Relaxed structures from a DFT study of the reaction O-H* + AlCl3 → O-AlCl2* + HCl (first ligand exchange) on hydroxylated monoclinic HfO2(001), with 7.6 bridging OH per nm²

They can include metastable forms and reference structures, such as a clean host or a free molecule. Learned potentials proposed many of the starting structures, and made any amorphous part.

A slab (AlCl3H16Hf32O72), relaxed in r2SCAN+rVV10 with the first 36 atoms held:
124
Lattice="10.179 0 0 0 10.3684 0 0 0 27.5" pbc="T T F"
H 3.292 1.962 6
H 8.381 1.962 6.001
H 3.289 7.146 6
H 8.379 7.145 6
O 3.831 1.323 6.473
O 8.92 1.323 6.473
O 3.829 6.508 6.472
O 8.919 6.507 6.472
H 0.565 0.193 6.641
H 5.654 0.192 6.641
H 0.564 5.377 6.64
H 5.653 5.374 6.643
O 4.339 3.886 6.775
O 9.429 3.885 6.775
O 4.34 9.069 6.774
O 9.429 9.069 6.774
O 1.188 0.791 7.1
O 6.277 0.791 7.099
O 1.187 5.975 7.099
O 6.276 5.973 7.1
Hf 2.993 4.966 7.691
Hf 8.083 4.966 7.691
Hf 2.994 10.15 7.691
Hf 8.083 10.15 7.691
Hf 5.069 2.405 7.925
Hf 10.159 2.406 7.924
Hf 5.069 7.59 7.924
Hf 10.158 7.59 7.924
O 1.733 3.438 8.218
O 6.823 3.437 8.218
O 1.733 8.621 8.218
O 6.823 8.621 8.218
O 3.591 1.225 9.029
O 8.681 1.225 9.029
O 3.591 6.409 9.028
O 8.681 6.409 9.028
O 4.034 3.885 9.32
O 9.12 3.884 9.322
O 4.034 9.07 9.307
O 9.124 9.072 9.309
O 0.82 1.639 9.827
O 5.907 1.641 9.827
O 0.818 6.818 9.825
O 5.908 6.822 9.834
Hf 2.463 2.767 10.205
Hf 7.546 2.774 10.211
Hf 2.46 7.954 10.195
Hf 7.552 7.959 10.2
Hf 4.699 0.217 10.649
Hf 9.784 0.225 10.654
Hf 4.71 5.398 10.662
Hf 9.79 5.402 10.655
O 1.285 9.437 10.947
O 6.38 9.436 10.949
O 1.292 4.245 10.959
O 6.393 4.253 10.972
O 3.133 1.326 11.597
O 8.218 1.336 11.6
O 3.138 6.512 11.586
O 8.22 6.512 11.602
O 3.623 3.841 11.9
O 8.719 3.851 11.915
O 3.613 9.032 11.861
O 8.704 9.032 11.866
O 0.365 0.93 12.525
O 5.466 0.918 12.512
O 0.378 6.1 12.506
O 5.459 6.089 12.54
Hf 2.05 4.942 12.822
Hf 2.043 10.135 12.809
Hf 7.153 10.144 12.818
Hf 7.157 4.95 12.864
Hf 4.281 7.59 13.243
Hf 4.313 2.387 13.279
Hf 9.382 2.416 13.3
Hf 9.35 7.565 13.254
O 5.967 3.506 13.647
O 0.834 8.699 13.624
O 5.919 8.727 13.631
O 0.878 3.517 13.67
O 2.721 6.461 14.142
O 2.721 1.273 14.166
O 7.82 1.298 14.177
O 7.775 6.492 14.184
O 3.144 9.125 14.412
O 8.245 9.146 14.42
O 3.202 3.925 14.489
O 8.283 3.973 14.528
O 5.018 1.711 15.239
O 10.065 6.9 15.171
O 4.941 6.961 15.241
O 10.133 1.692 15.263
Hf 1.715 2.663 15.53
Hf 1.629 7.912 15.484
Hf 6.722 7.963 15.537
Hf 6.786 2.738 15.566
Hf 3.783 0.148 15.788
Hf 8.837 0.179 15.805
Hf 3.786 5.393 15.756
Hf 8.79 5.492 15.927
O 5.525 4.349 16.343
O 0.488 9.538 16.326
O 5.587 9.595 16.375
O 0.42 4.206 16.454
O 2.168 6.24 16.583
O 7.436 1.212 16.704
O 2.483 1.263 16.727
H 6.146 5.039 16.697
O 7.23 6.405 16.669
H 1.107 10.099 16.829
H 6.228 10.242 16.758
O 2.955 8.843 16.88
O 8.053 8.936 16.935
H 10.058 3.63 17.036
O 8.035 3.788 17.005
O 2.848 3.899 17.085
H 8.531 8.367 17.551
H 3.326 3.315 17.686
H 3.134 8.448 17.742
Al 1.572 5.105 17.944
H 7.909 3.721 17.956
Cl 9.824 6.42 18.224
Cl 0.785 3.454 19.225
Cl 3.088 6.025 19.283

A slab (AlCl3H16Hf32O72), relaxed in r2SCAN+rVV10 with the first 36 atoms held:
124
Lattice="10.179 0 0 0 10.3684 0 0 0 27.5" pbc="T T F"
H 3.292 1.962 6
H 8.381 1.962 6.001
H 3.289 7.146 6
H 8.379 7.145 6
O 3.831 1.323 6.473
O 8.92 1.323 6.473
O 3.829 6.508 6.472
O 8.919 6.507 6.472
H 0.565 0.193 6.641
H 5.654 0.192 6.641
H 0.564 5.377 6.64
H 5.653 5.374 6.643
O 4.339 3.886 6.775
O 9.429 3.885 6.775
O 4.34 9.069 6.774
O 9.429 9.069 6.774
O 1.188 0.791 7.1
O 6.277 0.791 7.099
O 1.187 5.975 7.099
O 6.276 5.973 7.1
Hf 2.993 4.966 7.691
Hf 8.083 4.966 7.691
Hf 2.994 10.15 7.691
Hf 8.083 10.15 7.691
Hf 5.069 2.405 7.925
Hf 10.159 2.406 7.924
Hf 5.069 7.59 7.924
Hf 10.158 7.59 7.924
O 1.733 3.438 8.218
O 6.823 3.437 8.218
O 1.733 8.621 8.218
O 6.823 8.621 8.218
O 3.591 1.225 9.029
O 8.681 1.225 9.029
O 3.591 6.409 9.028
O 8.681 6.409 9.028
O 4.031 3.889 9.317
O 9.127 3.888 9.311
O 4.034 9.069 9.308
O 9.124 9.07 9.309
O 0.817 1.641 9.826
O 5.904 1.648 9.837
O 0.82 6.821 9.832
O 5.898 6.833 9.841
Hf 2.458 2.775 10.204
Hf 7.554 2.774 10.202
Hf 2.466 7.953 10.203
Hf 7.553 7.954 10.199
Hf 4.702 0.214 10.648
Hf 9.785 0.219 10.648
Hf 4.699 5.402 10.662
Hf 9.796 5.4 10.659
O 6.394 4.273 10.93
O 1.293 9.436 10.941
O 6.391 9.446 10.937
O 1.298 4.257 10.966
O 3.132 1.327 11.587
O 8.219 1.325 11.595
O 3.12 6.511 11.626
O 8.223 6.513 11.599
O 3.618 3.846 11.887
O 8.718 3.838 11.873
O 3.622 9.014 11.865
O 8.71 9.024 11.875
O 0.378 0.92 12.502
O 5.44 0.887 12.531
O 0.369 6.098 12.539
O 5.444 6.074 12.543
Hf 7.15 4.944 12.815
Hf 2.061 4.958 12.847
Hf 2.064 10.143 12.792
Hf 7.136 10.123 12.818
Hf 4.301 2.408 13.263
Hf 9.383 2.389 13.267
Hf 4.281 7.572 13.289
Hf 9.355 7.577 13.27
O 0.871 3.512 13.635
O 5.985 3.473 13.571
O 0.836 8.721 13.631
O 5.941 8.672 13.611
O 2.718 1.291 14.149
O 7.804 1.27 14.158
O 7.789 6.454 14.171
O 2.682 6.474 14.26
O 8.277 3.94 14.436
O 3.167 9.14 14.403
O 8.244 9.118 14.438
O 3.206 3.982 14.473
O 10.118 1.691 15.214
O 5.006 1.771 15.236
O 4.969 6.944 15.28
O 10.076 6.944 15.251
Hf 1.686 2.738 15.519
Hf 6.783 2.748 15.511
Hf 1.631 8.002 15.492
Hf 6.753 7.942 15.561
Hf 3.768 0.221 15.747
Hf 8.827 0.203 15.788
Hf 8.821 5.399 15.798
Hf 3.746 5.414 15.878
O 5.565 4.38 16.198
O 0.402 4.269 16.308
O 5.607 9.628 16.278
O 0.473 9.595 16.355
O 2.405 1.264 16.702
O 7.504 1.308 16.711
O 7.496 6.493 16.716
H 1.112 10.261 16.695
H 6.126 4.903 16.802
O 2.205 6.483 16.824
H 6.215 10.223 16.762
O 2.976 8.986 16.851
O 2.863 3.836 16.993
O 7.929 3.87 17
O 8.006 9.032 16.991
H 0.772 4.512 17.177
H 8.427 3.241 17.528
H 3.287 3.271 17.643
H 8.484 8.419 17.554
H 2.759 9.027 17.797
Cl 4.477 5.992 18.61
Al 2.336 6.415 18.579
Cl 1.013 4.941 19.375
Cl 1.888 8.243 19.593

A slab (AlCl3H16Hf32O72), relaxed in r2SCAN+rVV10 with the first 36 atoms held:
124
Lattice="10.179 0 0 0 10.3684 0 0 0 27.5" pbc="T T F"
H 3.292 1.962 6
H 8.381 1.962 6.001
H 3.289 7.146 6
H 8.379 7.145 6
O 3.831 1.323 6.473
O 8.92 1.323 6.473
O 3.829 6.508 6.472
O 8.919 6.507 6.472
H 0.565 0.193 6.641
H 5.654 0.192 6.641
H 0.564 5.377 6.64
H 5.653 5.374 6.643
O 4.339 3.886 6.775
O 9.429 3.885 6.775
O 4.34 9.069 6.774
O 9.429 9.069 6.774
O 1.188 0.791 7.1
O 6.277 0.791 7.099
O 1.187 5.975 7.099
O 6.276 5.973 7.1
Hf 2.993 4.966 7.691
Hf 8.083 4.966 7.691
Hf 2.994 10.15 7.691
Hf 8.083 10.15 7.691
Hf 5.069 2.405 7.925
Hf 10.159 2.406 7.924
Hf 5.069 7.59 7.924
Hf 10.158 7.59 7.924
O 1.733 3.438 8.218
O 6.823 3.437 8.218
O 1.733 8.621 8.218
O 6.823 8.621 8.218
O 3.591 1.225 9.029
O 8.681 1.225 9.029
O 3.591 6.409 9.028
O 8.681 6.409 9.028
O 4.036 3.89 9.311
O 9.124 3.888 9.314
O 4.034 9.07 9.305
O 9.124 9.07 9.308
O 0.815 1.644 9.833
O 5.902 1.651 9.838
O 0.815 6.827 9.835
O 5.899 6.834 9.844
Hf 2.463 2.773 10.199
Hf 7.55 2.777 10.205
Hf 2.466 7.951 10.199
Hf 7.554 7.956 10.2
Hf 4.702 0.212 10.646
Hf 9.784 0.218 10.65
Hf 4.705 5.397 10.665
Hf 9.79 5.402 10.656
O 1.304 4.269 10.941
O 6.398 4.274 10.943
O 1.292 9.435 10.94
O 6.396 9.45 10.933
O 3.131 1.322 11.584
O 8.215 1.328 11.598
O 3.122 6.509 11.626
O 8.219 6.512 11.603
O 3.624 3.837 11.868
O 8.717 3.842 11.883
O 3.62 9.014 11.857
O 8.712 9.019 11.871
O 0.357 0.896 12.52
O 5.445 0.885 12.528
O 0.363 6.088 12.537
O 5.44 6.067 12.557
Hf 2.049 4.941 12.82
Hf 7.163 4.955 12.838
Hf 2.06 10.145 12.788
Hf 7.145 10.13 12.815
Hf 4.318 2.406 13.255
Hf 9.371 2.394 13.274
Hf 4.271 7.575 13.28
Hf 9.359 7.574 13.274
O 0.901 3.452 13.575
O 5.998 3.476 13.587
O 0.848 8.708 13.639
O 5.935 8.674 13.596
O 2.736 1.287 14.14
O 7.793 1.282 14.17
O 7.805 6.476 14.185
O 2.656 6.462 14.256
O 3.21 3.968 14.422
O 3.164 9.144 14.392
O 8.244 9.134 14.42
O 8.288 3.971 14.471
O 10.099 1.706 15.229
O 4.998 1.786 15.251
O 10.09 6.936 15.262
O 4.928 6.968 15.267
Hf 1.692 2.693 15.492
Hf 6.78 2.763 15.541
Hf 1.642 7.992 15.488
Hf 6.726 7.953 15.536
Hf 3.769 0.214 15.75
Hf 8.826 0.193 15.791
Hf 3.751 5.367 15.796
Hf 8.816 5.43 15.882
O 0.461 4.294 16.206
O 5.575 4.459 16.22
O 0.483 9.583 16.341
O 5.609 9.639 16.288
H 6.201 5.149 16.58
O 2.343 1.192 16.678
O 7.483 1.278 16.714
H 1.067 4.902 16.657
O 7.295 6.424 16.672
H 1.13 10.263 16.663
H 6.23 10.264 16.724
O 3.003 8.936 16.82
O 2.957 3.762 16.875
O 2.303 6.416 16.917
O 8.032 8.968 16.948
O 7.968 3.838 17.006
H 8.433 3.247 17.601
H 8.511 8.389 17.55
H 2.886 3.658 17.834
H 2.878 8.901 17.784
Cl 9.759 6.324 18.432
Al 1.768 6.431 18.61
Cl 2.484 4.762 19.723
Cl 2.214 8.227 19.67

A slab (AlCl3H16Hf32O72), relaxed in r2SCAN+rVV10 with the first 36 atoms held:
124
Lattice="10.179 0 0 0 10.3684 0 0 0 27.5" pbc="T T F"
H 3.292 1.962 6
H 8.381 1.962 6.001
H 3.289 7.146 6
H 8.379 7.145 6
O 3.831 1.323 6.473
O 8.92 1.324 6.473
O 3.829 6.508 6.472
O 8.919 6.507 6.472
H 0.565 0.193 6.641
H 5.654 0.192 6.641
H 0.564 5.377 6.64
H 5.653 5.374 6.643
O 4.339 3.886 6.775
O 9.429 3.885 6.775
O 4.34 9.07 6.774
O 9.429 9.07 6.774
O 1.188 0.791 7.1
O 6.277 0.791 7.099
O 1.187 5.975 7.099
O 6.276 5.973 7.1
Hf 2.993 4.966 7.691
Hf 8.083 4.966 7.691
Hf 2.994 10.15 7.691
Hf 8.083 10.15 7.691
Hf 5.069 2.406 7.925
Hf 10.158 2.406 7.924
Hf 5.069 7.59 7.924
Hf 10.158 7.59 7.924
O 1.733 3.438 8.218
O 6.823 3.437 8.218
O 1.733 8.621 8.218
O 6.823 8.621 8.218
O 3.591 1.225 9.029
O 8.681 1.225 9.029
O 3.592 6.409 9.028
O 8.681 6.409 9.028
O 4.034 3.885 9.309
O 9.123 3.886 9.308
O 4.038 9.072 9.311
O 9.121 9.073 9.316
O 0.809 1.65 9.841
O 5.909 1.637 9.833
O 0.814 6.832 9.836
O 5.906 6.825 9.825
Hf 2.463 2.77 10.199
Hf 7.556 2.768 10.203
Hf 2.464 7.958 10.202
Hf 7.547 7.959 10.204
Hf 4.696 5.403 10.648
Hf 9.791 5.399 10.648
Hf 4.706 0.215 10.659
Hf 9.789 0.218 10.662
O 1.302 4.262 10.937
O 6.383 4.252 10.94
O 1.305 9.458 10.929
O 6.388 9.442 10.964
O 3.134 1.328 11.6
O 8.21 1.327 11.627
O 3.129 6.51 11.595
O 8.221 6.511 11.586
O 3.62 3.84 11.875
O 8.712 3.83 11.865
O 3.629 9.023 11.872
O 8.707 9.03 11.886
O 0.355 0.89 12.543
O 5.459 0.914 12.539
O 0.35 6.071 12.531
O 5.468 6.104 12.501
Hf 2.047 4.939 12.817
Hf 7.153 4.959 12.792
Hf 2.062 10.129 12.815
Hf 7.15 10.143 12.846
Hf 4.266 2.393 13.271
Hf 9.371 2.388 13.289
Hf 4.294 7.573 13.267
Hf 9.391 7.592 13.262
O 0.851 3.488 13.611
O 5.926 3.537 13.631
O 0.896 8.657 13.57
O 5.962 8.695 13.634
O 7.808 6.475 14.149
O 2.699 1.271 14.171
O 2.715 6.455 14.158
O 7.772 1.291 14.26
O 3.154 3.934 14.438
O 8.256 3.956 14.403
O 3.188 9.124 14.436
O 8.296 9.166 14.472
O 5.03 6.875 15.213
O 10.095 6.955 15.236
O 4.988 1.759 15.251
O 10.059 1.76 15.279
Hf 6.721 2.817 15.492
Hf 1.694 7.933 15.511
Hf 6.776 7.921 15.519
Hf 1.664 2.758 15.561
Hf 8.858 5.405 15.746
Hf 3.732 0.215 15.798
Hf 3.738 5.388 15.788
Hf 8.836 0.229 15.878
O 0.477 9.566 16.196
O 0.517 4.444 16.279
O 5.492 9.453 16.309
O 5.561 4.409 16.356
O 2.408 1.31 16.716
H 6.2 5.075 16.697
O 7.494 6.448 16.701
O 2.416 6.493 16.71
O 7.294 1.298 16.825
H 1.124 5.037 16.764
H 1.036 10.086 16.802
O 8.066 3.802 16.851
O 2.916 3.849 16.99
O 7.954 9.019 16.992
O 2.839 9.056 17
H 5.865 9.696 17.175
H 3.336 8.427 17.529
H 3.392 3.237 17.556
H 8.376 8.455 17.644
H 7.85 3.842 17.797
Cl 9.569 0.809 18.608
Al 7.428 1.229 18.58
Cl 6.111 10.119 19.377
Cl 6.978 3.055 19.594

A slab (H16Hf32O72), relaxed in r2SCAN+rVV10 with the first 36 atoms held:
120
Lattice="10.179 0 0 0 10.3684 0 0 0 27.5" pbc="T T F"
H 3.292 1.962 6
H 8.381 1.962 6.001
H 3.289 7.146 6
H 8.379 7.145 6
O 3.831 1.323 6.473
O 8.92 1.324 6.473
O 3.829 6.508 6.472
O 8.919 6.507 6.472
H 0.565 0.193 6.641
H 5.654 0.192 6.641
H 0.564 5.377 6.64
H 5.653 5.374 6.643
O 4.339 3.886 6.775
O 9.429 3.885 6.775
O 4.34 9.07 6.774
O 9.429 9.07 6.774
O 1.188 0.791 7.1
O 6.277 0.791 7.099
O 1.187 5.975 7.099
O 6.276 5.973 7.1
Hf 2.993 4.966 7.691
Hf 8.083 4.966 7.691
Hf 2.994 10.15 7.691
Hf 8.083 10.15 7.691
Hf 5.069 2.406 7.925
Hf 10.158 2.406 7.924
Hf 5.069 7.59 7.924
Hf 10.158 7.59 7.924
O 1.733 3.438 8.218
O 6.823 3.437 8.218
O 1.733 8.621 8.218
O 6.823 8.621 8.218
O 3.591 1.225 9.029
O 8.681 1.225 9.029
O 3.592 6.409 9.028
O 8.681 6.409 9.028
O 4.034 3.891 9.314
O 9.122 3.881 9.309
O 4.029 9.07 9.321
O 9.126 9.074 9.302
O 0.817 1.642 9.834
O 5.911 1.629 9.829
O 0.817 6.824 9.83
O 5.908 6.819 9.824
Hf 2.464 2.771 10.201
Hf 7.554 2.765 10.204
Hf 2.456 7.959 10.209
Hf 7.555 7.952 10.193
Hf 9.793 5.39 10.646
Hf 4.697 0.222 10.663
Hf 9.794 0.215 10.657
Hf 4.692 5.416 10.658
O 6.372 4.253 10.941
O 1.299 4.245 10.951
O 1.302 9.448 10.954
O 6.359 9.41 10.972
O 3.123 1.331 11.608
O 8.209 1.313 11.614
O 3.126 6.516 11.604
O 8.229 6.503 11.572
O 8.709 9.017 11.834
O 3.621 3.846 11.88
O 8.702 3.818 11.872
O 3.619 9.035 11.906
O 0.354 0.895 12.543
O 5.456 0.93 12.521
O 0.38 6.077 12.504
O 5.471 6.147 12.532
Hf 2.056 4.949 12.82
Hf 7.143 4.936 12.788
Hf 7.141 10.122 12.814
Hf 2.065 10.154 12.845
Hf 9.419 7.591 13.224
Hf 4.272 2.402 13.282
Hf 9.347 2.357 13.312
Hf 4.276 7.613 13.302
O 0.806 3.524 13.639
O 5.906 3.554 13.63
O 0.914 8.669 13.604
O 5.902 8.779 13.721
O 7.87 6.425 14.109
O 7.721 1.241 14.215
O 2.666 1.331 14.196
O 2.715 6.496 14.175
O 8.229 3.925 14.42
O 3.13 3.977 14.437
O 8.346 9.082 14.352
O 3.175 9.194 14.51
O 10.11 6.924 15.216
O 4.965 1.777 15.254
O 9.995 1.753 15.288
O 4.981 6.966 15.308
Hf 6.86 7.781 15.424
Hf 1.581 2.774 15.533
Hf 6.732 2.827 15.54
Hf 1.657 7.948 15.544
Hf 8.619 0.119 15.847
Hf 3.717 5.405 15.806
Hf 8.898 5.351 15.76
Hf 3.655 0.322 15.894
O 0.505 4.415 16.381
O 5.556 4.43 16.367
O 0.315 9.534 16.364
O 2.219 1.272 16.739
O 2.309 6.432 16.708
O 7.544 6.388 16.675
O 7.314 9.185 16.683
H 0.918 10.231 16.703
O 7.381 1.401 16.788
H 6.203 5.046 16.777
H 1.143 5.066 16.764
O 2.929 3.803 16.961
O 8.04 3.85 16.972
O 2.97 8.991 16.953
H 6.093 0.741 17.2
O 5.215 0.223 17.415
H 8.509 3.157 17.44
H 3.435 3.209 17.519
H 5.599 9.724 17.63
H 2.855 8.878 17.898

A slab (AlCl2H15Hf32O72), relaxed in r2SCAN+rVV10 with the first 36 atoms held:
122
Lattice="10.179 0 0 0 10.3684 0 0 0 27.5" pbc="T T F"
H 3.292 1.962 6
H 8.381 1.962 6.001
H 3.289 7.146 6
H 8.379 7.145 6
O 3.831 1.323 6.473
O 8.92 1.323 6.473
O 3.829 6.508 6.472
O 8.919 6.507 6.472
H 0.565 0.193 6.641
H 5.654 0.192 6.641
H 0.564 5.377 6.64
H 5.653 5.374 6.643
O 4.339 3.886 6.775
O 9.429 3.885 6.775
O 4.34 9.069 6.774
O 9.429 9.069 6.774
O 1.188 0.791 7.1
O 6.277 0.791 7.099
O 1.187 5.975 7.099
O 6.276 5.973 7.1
Hf 2.993 4.966 7.691
Hf 8.083 4.966 7.691
Hf 2.994 10.15 7.691
Hf 8.083 10.15 7.691
Hf 5.069 2.405 7.925
Hf 10.159 2.406 7.924
Hf 5.069 7.59 7.924
Hf 10.158 7.59 7.924
O 1.733 3.438 8.218
O 6.823 3.437 8.218
O 1.733 8.621 8.218
O 6.823 8.621 8.218
O 3.591 1.225 9.029
O 8.681 1.225 9.029
O 3.591 6.409 9.028
O 8.681 6.409 9.028
O 4.035 3.885 9.306
O 9.122 3.885 9.308
O 4.032 9.07 9.319
O 9.125 9.072 9.318
O 0.815 1.643 9.841
O 5.907 1.635 9.827
O 0.814 6.833 9.829
O 5.91 6.824 9.827
Hf 2.466 2.773 10.203
Hf 7.55 2.769 10.196
Hf 2.455 7.965 10.207
Hf 7.553 7.956 10.205
Hf 4.699 5.404 10.647
Hf 9.788 5.402 10.646
Hf 4.701 0.217 10.658
Hf 9.798 0.213 10.665
O 1.299 4.26 10.933
O 6.378 4.25 10.946
O 6.385 9.437 10.953
O 1.307 9.453 10.963
O 3.129 1.327 11.616
O 8.224 1.331 11.601
O 3.128 6.517 11.59
O 8.22 6.511 11.593
O 3.625 3.837 11.863
O 8.703 3.847 11.866
O 3.621 9.034 11.902
O 8.713 9.027 11.89
O 5.469 0.916 12.51
O 0.37 6.089 12.506
O 5.449 6.099 12.519
O 0.362 0.9 12.557
Hf 2.068 4.963 12.801
Hf 7.131 4.95 12.814
Hf 7.143 10.127 12.827
Hf 2.073 10.145 12.863
Hf 9.352 2.404 13.25
Hf 4.281 2.38 13.272
Hf 4.27 7.581 13.279
Hf 9.395 7.564 13.272
O 0.842 3.525 13.609
O 5.938 3.509 13.644
O 0.891 8.677 13.614
O 5.945 8.699 13.634
O 2.72 1.301 14.228
O 7.803 1.272 14.182
O 7.798 6.45 14.157
O 2.72 6.461 14.16
O 8.245 3.938 14.429
O 3.158 3.959 14.402
O 8.274 9.1 14.458
O 3.205 9.155 14.508
O 5.048 1.68 15.2
O 10.061 1.792 15.236
O 5.014 6.888 15.234
O 10.107 6.89 15.219
Hf 6.77 2.738 15.514
Hf 1.638 2.802 15.471
Hf 6.724 7.933 15.525
Hf 1.642 8.007 15.586
Hf 8.996 0.14 15.738
Hf 3.726 5.396 15.779
Hf 8.827 5.407 15.779
Hf 3.836 0.182 15.927
O 0.445 9.529 16.244
O 0.481 4.413 16.322
O 5.573 4.366 16.296
O 5.596 9.482 16.399
O 2.136 1.19 16.726
H 1.108 5.053 16.728
O 2.379 6.454 16.714
O 7.529 6.529 16.72
H 1.474 0.453 16.791
O 7.516 1.188 16.783
H 6.17 4.911 16.839
O 2.95 3.719 16.887
O 8.001 3.797 16.948
O 2.91 9.028 17.051
O 7.959 9.109 17.07
H 3.423 3.18 17.532
H 8.457 3.251 17.592
H 3.328 8.441 17.685
H 8.389 8.506 17.686
Al 6.582 10.307 17.681
Cl 4.749 1.268 18.202
Cl 6.919 9.732 19.718

A slab (AlCl2H15Hf32O72), relaxed in r2SCAN+rVV10 with the first 36 atoms held:
122
Lattice="10.179 0 0 0 10.3684 0 0 0 27.5" pbc="T T F"
H 3.292 1.962 6
H 8.381 1.962 6.001
H 3.289 7.146 6
H 8.379 7.145 6
O 3.831 1.323 6.473
O 8.92 1.323 6.473
O 3.829 6.508 6.472
O 8.919 6.507 6.472
H 0.565 0.193 6.641
H 5.654 0.192 6.641
H 0.564 5.377 6.64
H 5.653 5.374 6.643
O 4.339 3.886 6.775
O 9.429 3.885 6.775
O 4.34 9.069 6.774
O 9.429 9.069 6.774
O 1.188 0.791 7.1
O 6.277 0.791 7.099
O 1.187 5.975 7.099
O 6.276 5.973 7.1
Hf 2.993 4.966 7.691
Hf 8.083 4.966 7.691
Hf 2.994 10.15 7.691
Hf 8.083 10.15 7.691
Hf 5.069 2.405 7.925
Hf 10.159 2.406 7.924
Hf 5.069 7.59 7.924
Hf 10.158 7.59 7.924
O 1.733 3.438 8.218
O 6.823 3.437 8.218
O 1.733 8.621 8.218
O 6.823 8.621 8.218
O 3.591 1.225 9.029
O 8.681 1.225 9.029
O 3.591 6.409 9.028
O 8.681 6.409 9.028
O 4.034 3.887 9.319
O 9.122 3.885 9.317
O 4.032 9.071 9.31
O 9.125 9.07 9.308
O 0.821 1.636 9.826
O 5.904 1.647 9.832
O 0.82 6.817 9.822
O 5.904 6.828 9.841
Hf 2.463 2.769 10.203
Hf 7.547 2.777 10.208
Hf 2.46 7.954 10.197
Hf 7.554 7.957 10.202
Hf 4.699 0.219 10.65
Hf 9.787 0.219 10.652
Hf 4.709 5.399 10.666
Hf 9.789 5.402 10.651
O 6.387 9.445 10.938
O 1.294 4.248 10.955
O 6.393 4.262 10.963
O 1.286 9.43 10.953
O 3.131 1.328 11.594
O 8.218 1.332 11.598
O 3.133 6.516 11.603
O 8.223 6.509 11.598
O 3.621 3.841 11.894
O 8.714 3.848 11.897
O 3.615 9.034 11.869
O 8.71 9.023 11.868
O 0.366 0.921 12.517
O 5.457 0.906 12.522
O 0.386 6.106 12.501
O 5.448 6.081 12.554
Hf 2.048 4.943 12.819
Hf 2.049 10.141 12.816
Hf 7.148 10.13 12.812
Hf 7.162 4.956 12.858
Hf 4.303 2.39 13.279
Hf 9.365 2.4 13.278
Hf 4.276 7.597 13.253
Hf 9.369 7.561 13.265
O 0.857 3.515 13.638
O 5.966 3.505 13.634
O 5.938 8.694 13.606
O 0.842 8.713 13.656
O 2.723 1.27 14.161
O 7.797 1.282 14.17
O 2.7 6.461 14.189
O 7.816 6.48 14.175
O 3.155 9.128 14.432
O 8.254 9.131 14.418
O 3.182 3.93 14.47
O 8.288 3.96 14.498
O 10.104 1.69 15.227
O 10.128 6.877 15.197
O 4.954 6.969 15.244
O 5.015 1.743 15.259
Hf 1.618 2.756 15.541
Hf 1.651 7.949 15.511
Hf 6.758 7.932 15.523
Hf 6.794 2.749 15.555
Hf 3.821 5.387 15.723
Hf 3.744 0.227 15.788
Hf 8.829 0.181 15.787
Hf 8.869 5.402 15.941
O 5.56 4.399 16.296
O 0.481 9.555 16.33
O 5.559 9.578 16.332
O 0.498 4.272 16.43
O 7.288 6.381 16.641
O 7.486 1.25 16.716
O 2.437 1.348 16.724
H 6.201 5.075 16.657
O 2.387 6.382 16.781
H 6.188 10.186 16.774
O 8.029 8.949 16.948
O 2.903 8.987 16.948
H 1.086 10.103 16.863
O 7.965 3.806 17.034
O 2.891 3.948 17.071
H 8.546 8.352 17.503
H 8.419 3.217 17.64
H 3.365 8.452 17.596
H 3.324 3.356 17.695
Al 1.467 5.115 17.696
Cl 9.837 6.441 18.223
Cl 1.862 4.548 19.726
